{"formula": "ZrPt2Mg", "sg": "P42/mmc, no. 131", "xc": "r2SCAN", "formation energy [eV per atom]": -0.96}